DFT results

r2SCAN+rVV10 with HSE06 band edges gives the cubic CoSi2(110)/layered perovskite Ca3Ti2O7(100) contact (remark: this method failed a lab check: a barrier's change between two metals on one substrate) an electron barrier of 0.50 eV and a hole barrier of 3.53 eV.